1. C54-TiSi2(001), restructured from the clean surface, after adsorbing 7.7 Br per nm², reaction HBr(g) → Br(surface) + 1/2 H2(g), 1.57 nm² slab cell: rev-vdW-DF2//r²SCAN+rVV10 (remark: not checked against measurements; a rebuilt layer, which a real surface needn't reach) cumulative average reaction energy up to this coverage, starting from zero -1.55 eV
2. HBr-modified α-Al2O3(1-102) (1.6 molecules/nm² adsorbed on the bare surface), reaction HBr(g) → HBr(surface, split or whole), 1.22 nm² slab cell: RPBE//r²SCAN+rVV10 (remark: not checked against measurements) cumulative average reaction energy up to this coverage, starting from zero -1.41 eV, mean energy change of the reaction on going from 0.8 nm⁻² to this coverage -1.40 eV
3. 4H-SiC(000-1), with one H on each top C atom, after adsorbing 24.4 O per nm², reaction O(g) → O(surface), 0.98 nm² cell: RPBE//r²SCAN+rVV10 (remark: r2SCAN+rVV10 missed its lab check on metals; a rebuilt layer, which a real surface needn't reach; on the hexagonally stacked one of this polytype's two terraces) cumulative average reaction energy up to this coverage, starting from zero -5.73 eV
4. GaN(10-10) whose top Ga and N atoms carry one NH2 and one H respectively, after Cl has displaced 2.0 NH2 per nm², reaction NH2(surface) + 1/2 Cl2(g) → Cl(surface) + 1/2 N2(g) + H2(g), 0.99 nm² slab cell: HSE06//r²SCAN+rVV10 (remark: not checked against measurements) cumulative average reaction energy up to this coverage, starting from zero -1.02 eV
5. initially clean GaAs(110) after adsorption of 3.0 Br atoms per nm², reaction HBr(g) → Br(surface) + 1/2 H2(g), 1.35 nm² slab cell: rev-vdW-DF2//r²SCAN+rVV10 (remark: r2SCAN+rVV10 missed its lab check on metals; a rebuilt layer, which a real surface needn't reach) cumulative average reaction energy up to this coverage, starting from zero -1.14 eV
6. Cl/Si(111), coverage 7.8 Cl nm⁻², adsorbed on the clean 2×2 adatom/rest-atom reconstruction, reaction Cl(g) → Cl(surface), 1.53 nm² slab cell: r²SCAN+rVV10 (remark: this method missed its lab check on metals; a rebuilt layer, which a real surface needn't reach) cumulative average reaction energy up to this coverage, starting from zero -4.03 eV
7. initially bare m-WO3(001) after substitution of 3.7 O/nm² by 2 Cl per O removed, reaction O(surface) + Cl2(g) → 2 Cl(surface) + 1/2 O2(g), 1.08 nm² slab cell: r²SCAN+rVV10 (remark: not checked against measurements) cumulative average reaction energy up to this coverage, starting from zero -0.18 eV
8. initially unpassivated gold (111) surface with oxygen adsorbed to an areal density of 1.1 atoms/nm², reaction O(g) → O(surface), 0.87 nm² slab cell: r²SCAN+rVV10 (remark: this method missed its lab check) cumulative average reaction energy up to this coverage, starting from zero -3.04 eV
9. fluorinated monoclinic HfO2(001), with 7.6 bridging F per nm², after replacing 3.8 O per nm² by 2 F each, reaction O(surface) + F2(g) → 2 F(surface) + 1/2 O2(g), 1.05 nm² slab cell: r²SCAN+rVV10 (remark: not checked against measurements; the starting surface has a lower form) cumulative average reaction energy up to this coverage, starting from zero -5.00 eV
10. partially F-substituted Ge(111):H (one H per top Ge atom, 2.4 H nm⁻² exchanged for F), reaction H(surface) + 1/2 F2(g) → F(surface) + 1/2 H2(g), 1.25 nm² slab cell: rev-vdW-DF2//r²SCAN+rVV10 (remark: r2SCAN+rVV10 missed its lab check on metals) cumulative average reaction energy up to this coverage, starting from zero -3.12 eV
11. initially unpassivated palladium (111) surface with oxygen adsorbed to an areal density of 1.3 atoms/nm², reaction 1/2 O2(g) → O(surface), 0.79 nm² slab cell: RPBE//r²SCAN+rVV10 (remark: r2SCAN+rVV10 missed its lab check; its electronic state is in doubt; r2SCAN+rVV10's magnetism here may be an artefact) cumulative average reaction energy up to this coverage, starting from zero -0.85 eV
12. HBr/GeO2(110) (rutile, 0.9 molecules nm⁻² adsorbed on the clean surface), reaction HBr(g) → HBr(surface, split or whole), 1.07 nm² slab cell: RPBE//r²SCAN+rVV10 (remark: not checked against measurements; sensitive to the slab's thickness) cumulative average reaction energy up to this coverage, starting from zero -0.98 eV
13. initially clean InP(110) after adsorption of 10.9 H atoms per nm², reaction H(g) → H(surface), 1.47 nm² slab cell: r²SCAN+rVV10 (remark: this method missed its lab check on metals; a rebuilt layer, which a real surface needn't reach) cumulative average reaction energy up to this coverage, starting from zero -2.43 eV
14. rearranged bare monoclinic ZrO2(001) after replacement of 0.9 O/nm² with 2 F each, reaction O(surface) + 2 HF(g) → 2 F(surface) + H2O(g), 1.07 nm² slab cell: HSE06//r²SCAN+rVV10 (remark: not checked against measurements; a rebuilt layer, which a real surface needn't reach) cumulative average reaction energy up to this coverage, starting from zero -2.70 eV
15. initially unpassivated rhodium (111) surface with oxygen adsorbed to an areal density of 12.1 atoms/nm², reaction H2O(g) → O(surface) + H2(g), 0.75 nm² slab cell: rev-vdW-DF2//r²SCAN+rVV10 (remark: r2SCAN+rVV10 missed its lab check; a rebuilt layer, which a real surface needn't reach; r2SCAN+rVV10's magnetism here may be an artefact) cumulative average reaction energy up to this coverage, starting from zero 0.79 eV
16. initially bare Cu2O(111), after replacing 7.3 O per nm² by 2 Cl each, reaction O(surface) + Cl2(g) → 2 Cl(surface) + 1/2 O2(g), 1.24 nm² slab cell: rev-vdW-DF2//r²SCAN+rVV10 (remark: not checked against measurements; a rebuilt layer, which a real surface needn't reach) cumulative average reaction energy up to this coverage, starting from zero -1.10 eV